First-principles data

1. reaction Al(N(CH3)2)3* → Al(N(CH3)2)2* + N(CH3)2* on Al-terminated RuAl(100) precovered with 1.9 acac per nm², 1.61 nm² cell, acac: acetylacetonate: rev-vdW-DF2 (remark: the barrier may be far too high, as the path may not begin at the reactant's lowest pose; the layer rearranges into a higher form than its reference, and a lower one may exist) r(Al···N) of the scissile bond in the transition structure 3.22 Å, modulus of the imaginary harmonic frequency of the transition structure on a rigid slab 123 cm⁻¹, q_Bader(ads) at the TS -0.54 e, ΔZPE‡ (forward) -0.11 eV
2. HfO2 (Pca21), Mg on Hf's site, net spin 0 μB at charge 0 and 1 μB at charge -1: DD-r²SCAN (remark: one charge is never the lowest (negative U)) total mass-weighted distortion ΔQ (0/-1) 5.85 amu^½ Å, maximum ionic displacement between the 0 and -1 charge states 0.93 Å
3. cubic diamond (C), complex formed by a native carbon interstitial and a substitutional silicon impurity, charge +1, spin 1/2, about Cs symmetry, nucleus: C with 3 C at 1.52 to 1.53 Å and 1 Si at 1.76 Å, 4.04 Å from the atom with the most spin: HSE06 ¹³C hyperfine tensor eigenvalue with the smallest absolute value 16.8 MHz, intermediate-magnitude principal value of the ¹³C hyperfine tensor 16.8 MHz, ¹³C hyperfine principal value Azz (largest in magnitude) 25.5 MHz, core spin-polarisation contribution to the ¹³C Fermi contact term -2.63 MHz
4. the reaction CCHCH2CHCCHCO* → CCHCH2CHCCHC* + O* on Pt(111): rev-vdW-DF2 (remark: this method missed its lab check) activation barrier relative to the adsorbed reactant 2.71 eV
5. Si-Si scission by F⁻(aq) (Si model cluster: SiH(SiH3)2-SiH3), associative attack at 1 molar etchant, with 3 more water molecules included explicitly: PBE0-D3(BJ)/SMD//B3LYP-D4 (remark: this method missed its lab check; the change with temperature is unreliable) log10(k_Eyring/s⁻¹) per bond at 80 °C with 1 mol/L etchant -6.4
6. cleavage of the Si–N bond in the silicon nitride model cluster Si(NH2)2(OH)-NH2 by aqueous OH⁻ in the presence of N(CH3)4⁺, alternative to the most favorable pathway found, direct with no intermediate adduct, 3 additional explicit H₂O, 1 M preformed etchant complex: LC-ωPBE-D3(BJ)/SMD//B3LYP-D4 (remark: this method missed its lab check; ωB97M-V's Si-N barriers are far below those from measured etch rates) effective activation Gibbs energy at 25 °C (maximum rise above the lowest preceding minimum, reactants included) 79.5 kJ/mol
7. intermediate in the aqueous oxidation of the Si-H bond of Si(SiH3)F2-H (a cluster model of silicon) by H2O2 with F⁻, 3 further explicit waters, etchant at 1 mol/L, its parts already together, multistep oxidation; at this point: adduct: B3LYP-D4/C-PCM distance between the central Si and the leaving H 1.490 Å, length of the new Si-O bond 1.820 Å, angle θ between the newly formed bond and the bond to the leaving group (LG) 83 °
8. NbSi2 (P6222), cleavage on the (0001) plane, C40 structure, cut between atomic planes 2.19 Å apart, with Nb and Si outermost on both sides: PBEsol on rescaled r²SCAN geometries (remark: not checked against measurements; may be of another magnetic state) ideal work of separation to form two surfaces relaxed with (1×1) periodicity 5.03 J/m², ideal work of separation W_sep to create two unrelaxed surfaces 5.15 J/m², maximum traction under rigid separation (estimated at the r2SCAN peak-traction opening) 38.0 GPa
9. NH2NH adsorbed on Ru(0001) precovered with 1.3 cod per nm², 1.59 nm² cell, cod: 1,5-cyclooctadiene: optB88-vdW//rev-vdW-DF2 (remark: the same calculation in rev-vdW-DF2 missed its lab check on clean surfaces) formation energy (reference species: NH3(g), H2(g)) 0.39 eV
10. In-Ga-Zn oxide (amorphous, 1:2:1 metal atomic ratio), Ga atom (neighbours O at 1.87, 1.88, 2.12 and 2.16 Å; H at 1.59 Å; nearest metal Zn at 3.00 Å; 1.59 Å from the defect) at an O vacancy holding one H (charge +1; as H on metal; the missing O was bonded to 1 In and 2 Ga; nearest metals Ga at 1.8 Å, In at 2.3 Å, Zn at 2.8 Å, Zn at 2.8 Å and Zn at 3.1 Å): LAK ΔSCF on r²SCAN geometries (remark: not checked against measurements; a learned potential made the glass; without the cell's charged background, about 0.2 eV higher per unit of positive charge) Ga 2p core-level shift (CLS) from the mean Ga binding energy in the pristine film 0.00 eV
11. amorphous InZnO_x (In/Zn = 2/1), In atom (bonded to 6 O; 3.67 Å from the defect) at interstitial H (charge -1; as a hydroxyl; nearest metals Zn at 2.3 Å, Zn at 2.4 Å, Zn at 2.7 Å, In at 2.7 Å and In at 3.0 Å): r2SCAN (remark: such values missed their lab check, which had only other elements; a learned potential made the glass; it may ionize in a larger cell; metals trap two of the electrons, and in HSE06 such forms are almost never as stable as charge +1) C_Q(¹¹⁵In) -328 MHz, η (EFG) 0.69
12. amorphous In-Ga-Zn oxide (In:Ga:Zn = 2:3:1), O vacancy holding one H (charge 0; with one electron trapped on metals): HSE06 on r²SCAN geometries (remark: not checked against measurements; a learned potential made the glass; such forms are almost never the stable ones; some sites may ionize in a larger cell; some sites aren't minima in HSE06; some sites have a separate and much higher structure than the next lower charge's) σ of the entire EPR pattern (In, Ga and H hfs), avg. of 22 sites 256.0 mT, second-moment width √M2 of the whole EPR spectrum from In, Ga and H hyperfine couplings (lowest of 22 sites) 65.4 mT, largest overall EPR linewidth (standard deviation) from In, Ga and H hyperfine interactions across 22 sites 845.2 mT, 1σ dispersion across 22 sites of the root-mean-square width of the complete electron paramagnetic resonance spectrum from In, Ga and H hyperfine couplings 208.6 mT
13. alpha-cristobalite SiO2 (101) surface carrying 4.9 × 10¹⁴ single silanols/cm², band of the O-H stretch of weakly hydrogen-bonded OH bonded to Si (one mode per cell) at the reacting site before the step O-SiMe3* + ZrCp(NMe2)3 → O-Zr(C5H5)(NMe2)2* + SiMe3(NMe2) (earlier: SiMe3(NMe2) binds at O-H and loses NMe2 as HNMe2), lateral cell size 1.6 nm²: r²SCAN+rVV10 average length of the stretching bonds 0.968 Å, k∥ (Cartesian, interatomic, along the bond) 47.1 eV/Å², hydrogen-to-oxygen distance in the hydrogen bond 2.30 Å
14. cubic Y2O3 (Ia-3), zirconium replacing yttrium, 6-fold O-coordinated Y site, mean distance 2.28 Å, total magnetic moment 0 μB for q = +1 and 1 μB for q = 0, metastable configuration for q = +1: HISS total mass-weighted distortion ΔQ (+1/0) 1.80 amu^½ Å, maximum ionic displacement between the +1 and 0 charge states 0.14 Å
15. gaseous ZnEt2(OH2), name: aquadiethylzinc: G0W0@ωB97X-D3(BJ)//ωB97X-D3(BJ) (remark: not checked against measurements) vertical ionization energy from occupied level 8 (counted from the HOMO, degenerate levels as one) 14.1 eV, vertical ionization energy from occupied level 9 (counted from the HOMO, degenerate levels as one) 14.1 eV, vertical ionization energy from occupied level 10 (counted from the HOMO, degenerate levels as one) 14.5 eV, vertical ionization energy from occupied level 11 (counted from the HOMO, degenerate levels as one) 14.7 eV, vertical ionization energy from occupied level 12 (counted from the HOMO, degenerate levels as one) 15.3 eV, vertical ionization energy from occupied level 13 (counted from the HOMO, degenerate levels as one) 15.6 eV
16. a shorted capacitor of polar (Pca21) Hf0.5Zr0.5O2 (001) between Si-ended CoSi2(001) electrodes, 8 cation planes thick, ordered alloy, fluorite-type CoSi2 strained to fit the film, abrupt single-domain model, polarization counted from cubic fluorite, with 1/2 F added for each outermost cation at its top interface, polarized away from the top interface: r²SCAN+rVV10 (remark: not checked against measurements; the electrode is strained by up to 5.1%; an electrode reconstructed) zero-field Pz of the mid-film structure (cubic fluorite reference) 54.8 μC cm⁻², displacement field D in the middle of the film 54.8 μC cm⁻², εzz at the film center (relative to bulk at the same in-plane lattice) 0.0 %